* Sr2Pt2InSn3 [Cm]: PET-MAD-S 1.6 (machine-learned potential) lowest optical phonon at the zone centre (negative if imaginary) 57.97 cm⁻¹
* Hf3NbCN2 [I4mm]: BEEF-vdW (remark: doubtful: it includes the strain energy of another functional's geometry) formation energy -1.12 eV/atom
* CoAg2Al2 [R3m]: GGA-PBEsol lowest optical phonon at the zone centre (negative if imaginary) 51.86 cm⁻¹
* Hf4ZrTiN6 [P3], Zr_Hf^0 (site 2 of 2), 36-atom supercell: LDA density of states within about 0.4 eV of the Fermi level 0.282 states/eV per atom